| Formula | Symmetry | Case | Method | Remark | Energy of substitution [eV] |
|---|---|---|---|---|---|
| Hf4C3N | Pm-3m | Se substituting for C, 1 in 12 | PBE | doubtful: it includes the strain energy of another functional's geometry | 2.17 |
| Fe2TeSO8F2 | C2, #5 | Ni substituting for Fe, sublattice concentration 1/4 | r²SCAN+rVV10 | doubtful: it includes the strain energy of another functional's geometry | 2.41 |
| MoReS4 | P-1, #2 | P substituting for S (site 3 of 4), sublattice concentration 1/16 | PET-OMat-S (machine-learned potential) | doubtful: it includes the strain energy of another functional's geometry | 0.44 |
| In4GaSb5 | Cm | Zn substituting for In (site 3 of 4), 1 in 12 | PET-OMat-S (machine-learned potential) | - | 0.29 |
| CdI2-type HfS2 | - | Cl substituting for S, sublattice concentration 1/18 | rev-vdW-DF2 | - | -0.16 |
| CoIr2Si6 | P-3m1 | Ga substituting for Si (next to 4 Ir and 6 Si), 1 in 24 | MACE-MPA-0 (machine-learned potential) | - | 0.04 |
| CsRbCl2 | P4/mmm, #123 | S substituting for Cl, sublattice concentration 1/16 | PW91 | doubtful: it includes the strain energy of another functional's geometry | 3.37 |
| WMoSSe3 | P3m1, #156 | Sb substituting for W (next to 3 S and 3 Se), sublattice concentration 1/6 | PBE+D3(BJ) | - | 4.41 |